Simulation summary

crystal & case & method & remark & E(+1/0) − E$_V$ in bixbyite In$_2$O$_3$ [eV] \\
\hline
Sn on In's site with added H near the interface of amorphous Al2O3 on bixbyite In2O3(001) & 0.9 Å into the bixbyite In2O3 from interface 1 & r2SCAN meta-GGA & one site in one model; a metastable level in HSE06; the passivant doesn't stay bonded at the defect; its depth differs with its charge; the same calculation in HSE06 missed its lab check & 0.67 \\